Simulation summary

PbBI5 (P4/n) was studied in r2SCAN+rVV10, where its density-of-states mass of the electrons equals 2.74 mₑ, its electron mass in the lightest direction equals 0.11 mₑ, its electron mass in the heaviest direction equals 5.40 mₑ, its electrons' distance to the next band at their edge equals 0.03 eV, its density-of-states mass of the holes equals 1.16 mₑ and its hole mass in the lightest direction equals 0.21 mₑ. Rb2OTe (P31m) was studied in HSE06, where its calculated least direct gap equals 3.24 eV. Mg2PdHg (Fm-3m) was studied in r²SCAN, where its share of sunlight that a flat surface absorbs equals 21 %, its plasmonic quality −ε1/ε2 at 800 nm equals 0.87, its reflectance at 800 nm equals 74 % and its transmittance of daylight through a film 10 nm thick equals 23 %. Ag3SbI6 (R3) was studied in at 0 K, r2SCAN+rVV10, where its largest clamped Pockels coefficient r equals 12.16 pm/V, its largest clamped n³r equals 182.4 pm/V and its clamped n³r over the permittivity along the field in the best direction equals 17.46 pm/V. NaAg(NO3)2 (R-3) was studied in r2SCAN+rVV10, where its magnetic moment equals 0.0 μB per atom. Ta4PTe4 (Pbam) was studied in r2SCAN+rVV10, where its volume equals 26 Å³ per atom. Yb2Pd2In (P4/mbm) was studied in PBEsol, at 300 K with vibrations, where its volume at 300 K with vibrations by PBEsol equals 21.47 Å³ per atom. Within r2SCAN, from the optical spectrum, AcNiSn3 (Cmmm) is found to have a plasma energy of the free electrons of 3.56 eV. ScOs2Si2 (I4/mmm) was studied in PBEsol with the coupling to phonons, where its Sommerfeld coefficient γ equals 9.09 mJ/(mol K²). Li2In3 (Cmmm) was studied in r²SCAN, where its density equals 5.60 g/cm³, its cohesive energy equals 2.34 eV/atom and its states at Fermi level equals 0.348 per eV per atom. Within r2SCAN+D4, ZrGeTe (P4/nmm) is found to have a magnetic moment of 0.0 μB per atom. rock salt silver bromide (Fm-3m) was studied in r2SCAN+rVV10, where its holes' distance to the next band at their edge equals 0.00 eV, its holes' least distance to the next band, among the states near their edge equals 0.00 eV, its distance from the electrons' edge to the other spin's equals 0.00 eV, its distance from the holes' edge to the other spin's equals 0.00 eV, its mean mass of the heavier carrier equals 0.66 mₑ and its ratio of the heavier carrier's mean mass to the lighter one's equals 3.00. Within HSE06, HgWO4 (C2/c) is found to have a calculated least direct gap of 4.08 eV. BaCa2Au5 (Cmmm) was studied in r²SCAN, where its density equals 9.89 g/cm³, its energy above competing phases equals 57 meV/atom, its cohesive energy equals 3.67 eV/atom and its states at Fermi level equals 0.25 per eV per atom. ThHfO4 (C2/c) was studied in r²SCAN, where its calculated band gap equals 5.2 eV. Within r²SCAN, K2NaCu3P2 (R-3m) is found to have a hole mass in the heaviest direction of 17.33 mₑ, a density-of-states mass of the holes of 4.45 mₑ, a holes' distance to the next band at their edge of 0.00 eV and a holes' least distance to the next band, among the states near their edge of 0.00 eV. Within r2SCAN+rVV10, KYI3 (P63/m) is found to have a volume of 40 Å³ per atom. Within r²SCAN, TiNbB2 (Amm2) is found to have a volume of 11 Å³ per atom. Cs2TlSbI6 (I4/m) was studied in G0W0 with spin-orbit coupling, where its calculated band gap equals 1.5 eV. Within r2SCAN+rVV10, Pb3CdTe4 (Pm-3m) is found to have a formation energy of -0.4 eV per atom. α-B2O3 (P3121) was studied in HSE06, where its calculated band gap equals 8.5 eV. In experiments on B2O3 (P3121), the band gap is 9.0 eV (α, hexagonal). Ba2N (dibarium nitride) (P-3m1) was studied in r²SCAN, where its density equals 4.50 g/cm³, its cohesive energy equals 3.54 eV/atom and its states at Fermi level equals 0.57 per eV per atom. Within r2SCAN+U, Li2CuFeF6 (P1) is found to have a largest atomic moment of 3.49 μB, a magnetisation of 0.00 T and a lead of parallel spins over the best other order of -7 meV per magnetic atom. LuAu4 (I4/m) was studied in PBEsol, where its product of λ and the phonons' mean square energy equals 24 meV² and its logarithmic mean energy of the phonons that couple equals 9.2 meV. ZrNb2ON4 (Cmcm) was studied in r²SCAN, where its density equals 5.36 g/cm³ and its cohesive energy equals 6.73 eV/atom. Hf2BC (Cmcm) was studied in r²SCAN, where its formation energy equals -0.9 eV per atom. Within r2SCAN+rVV10, averaged at 300 K, SnAsPS (Pmn21) is found to have a mean hole mass of 0.44 mₑ. Within r²SCAN, Th2As2O (P21/c) is found to have a magnetic moment of 0.0 μB per atom. Within PBEsol, zinc blende beryllium selenide (F-43m) is found to have a mean linear thermal expansion at 300 K in the full quasi-harmonic approximation by PBEsol of 7.4 10⁻⁶/K and a share of the other modes' expansion at 300 K that stiffening modes cancel, by PBEsol of 1 %. ScHf3BN3 (Pm-3m) was studied in r²SCAN, where its magnetic moment equals 0.0 μB per atom. ThVB4 (Pbam) was studied in r²SCAN, where its formation energy equals -0.7 eV per atom. Th3Ru2Al4 (P-6) was studied in r²SCAN, where its magnetic moment equals 0.0 μB per atom.